Simulation summary

The (100) surface of Mo3Al2N (#213) was studied in DFT-r2SCAN, where its surface energy per unit area equals 2.1 J m-2.
Within DFT-r2SCAN, chlorine in an interstitial position in Sc5Zr3N8 (#166) is found to have a Cl-induced change in net cell magnetic moment (one atom added) of 0.00 Bohr magnetons.
HgZn3O4 (Pm) was studied in DFT-r2SCAN, where its shear modulus μ equals 20 GPa and its E equals 58 GPa.
The (332) surface of Ta4NiAl (#124) (treated as non-magnetic) was studied in DFT-r2SCAN, where its vacuum work function equals 4.4 eV.
RuOs (#187) was studied in DFT-r2SCAN, where its net magnetization equals 0.0 μB/atom.
Fe3Si2O8 (P21/c) was studied in DFT-HSE06, where its net magnetization equals 0.0 μB/atom.
Within DFT-r2SCAN, Sr10Fe10O29 (#47) is found to have a maximum on-site magnetic moment of 3.36 Bohr magnetons, a saturation magnetisation μ_0M_s of 0.00 T, an abs((N_↑ − N_↓)/(N_↑ + N_↓)) at EF of 0.00 % and an energy change from FM to the most stable non-FM ordering of -26 meV per magnetic atom. Experimentally, SrFeO2.9 (alloy, perovskite) has an ordered moment of 2.3 μB (for Fe, 4 K, average over Fe3+ and Fe4+, oxygen-deficient).
Within DFT-r2SCAN, the (201) surface of La2Pd2In (#127) is found to have a ΔE_ads of undissociated H2S at the r²SCAN level of -0.63 eV.